First-principles data

Mn2Sn (space group P4/nmm) | HSE | magnetic moment: 2.8 μ_B/atom; vs experiment: Mn2Sn (P63/mmc): saturation moment per atom 0.9 μB
VTe2 (space group P-6m2) | DFT-LDA | magnetic moment: 0.3 μ_B/atom
TaNbGe (space group Fmmm), -1% uniaxial deformation along [001] | WC | average DOS within approximately ±0.2 eV of the Fermi level: 0.625 states/eV per atom
Sr2BaAl (space group P4mm) | DFT-LDA | V/N: 40 Å³ per atom